With HSE06, we obtain for KNaSiO$_3$ (P2$_1$) a calculated direct band gap of 5.93 eV.

With HSE06+D3, we obtain for ScGaS$_3$ (R$\bar{3}$m) a calculated direct band gap of 1.95 eV, a calculated density of 3.35 g/cm3 and a signed distance to the hull of all other phases (positive above) of 49 meV per atom.